Calculated properties

r2SCAN run on Au3 Ba2 Si1 in Pmm2, neutral Si_Au defect (next to 3 Au), supercell of 24 atoms finished: DOS within ~0.4 eV of EF = 0.513 states/eV per atom
TM run on Pd3 Te2 in Cmcm, Cd_Pd defect (9-fold site), Cd doping level: 16.7% finished: DOS within ~0.4 eV of EF = 0.501 states/eV per atom
r2SCAN+SOC run on Nb4 Si5 Ta2 in C2/c finished: DOS within ~0.4 eV of EF = 0.468 states/eV per atom
WC run on In6GaN2As5 in R3m finished: DOS within ~0.4 eV of EF = 0.113 states/eV per atom